{"compound": "the gas-phase dissociation Ni(CO)2(PF3)⁺ → Ni(CO)2 + PF3⁺", "method": "ωB97M-V//ωB97X-D3(BJ)", "remark": "not checked against measurements; the double hybrid and the other functionals disagree", "D(0 K) [eV]": 5.00}
{"compound": "fragmentation of gaseous HfF3(NH2)⁺ to HfF2(NH2)⁺ and a neutral F atom", "method": "ωB97M-V//ωB97X-D3(BJ)", "remark": "not checked against measurements", "D(0 K) [eV]": 4.10}
{"compound": "cleavage of free CF3OCHF2⁺ into CF3OCHF and F with the charge retained on the F fragment", "system": "parent molecule: difluoromethyl trifluoromethyl ether", "method": "ωB97M-V//ωB97X-D3(BJ)", "remark": "not checked against measurements; the ion is at best metastable", "D(0 K) [eV]": 10.16}
{"compound": "the gas-phase dissociation CFI2⁻ → CFI⁻ + I", "method": "ωB97M-V//ωB97X-D3(BJ)", "remark": "not checked against measurements", "D(0 K) [eV]": 2.22}